First-principles data

When TaNb2B2 in P4/mbm is calculated with r2SCAN, the shear modulus is 186 GPa and the Young's modulus is 450 GPa. We ran r2SCAN on GeTe2 in Fdd2 and found that its computed band gap is 0.86 eV. In experiments on GeTe2 (amorphous), the optical gap is 0.85 eV (film, as-deposited, 100 nm thick, Tauc plot). We ran r2SCAN+rVV10 on Sn5PoTe4 in I4mm and found that its shear modulus is 17 GPa and its Young's modulus is 44 GPa. We ran the bands' velocities (r2SCAN, with PBEsol's spin-orbit correction) on Co9SnGe8 in P-6m2 (spin-orbit: if heavy) and found that its plasma energy in r2SCAN, with any correction for spin-orbit coupling is 4.87 eV. We ran r2SCAN+rVV10 on the (100) surface of Zn7BeTe8 in F-43m and found that its surface energy is 0.59 J/m2. When intermetallic Ti2TaRe in Fm-3m is calculated with PBEsol, the formation energy is -0.10 eV/atom. We ran HSE06 on ReIrGeSi2 in Pbcn and found that its computed least direct gap is 0.80 eV. When magnesium hafnium nitride (Mg4HfN4) in P-43m is calculated with G0W0 from r2SCAN, the electrons' onset of fast impact ionisation by G0W0 is 6.9 eV, the computed band gap by G0W0, as the ionisation rates use it is 3.89 eV, the holes' onset of fast impact ionisation by G0W0 is 12.6 eV and the lifetime of electrons 15 eV above the conduction bottom by G0W0 is 0.71 fs. When lithium copper zinc silicide (Li4CuZnSi2) in I-42d is calculated with r2SCAN, for the best-conducting or the mean polarisation, the energy of the lowest plasmon for the best-conducting or the mean polarisation is 1.74 eV. We ran Boltzmann equation in r2SCAN on penroseite (NiSe2) (remark: without scattering by spins) and found that its ratio of the best direction's lattice thermal conductivity to the worst's at 300 K by the Boltzmann equation in r2SCAN is 1.00, its lattice thermal conductivity in its worst direction at 300 K by the Boltzmann equation in r2SCAN is 9.26 W/(m K) and its mean lattice thermal conductivity in r2SCAN at 300 K is 9.3 W/(m K). We ran r2SCAN on Cs3K3Pd2PtC6 in C2 and found that its shear modulus is 14 GPa and its Young's modulus is 38 GPa. When intermetallic MnCoNi6 in P4/mmm is calculated with r2SCAN, the density is 8.88 g/cm³, the energy above competing phases is 11 meV/atom, the cohesive energy is 4.56 eV/atom and the states at Fermi level is 0.81 per eV per atom.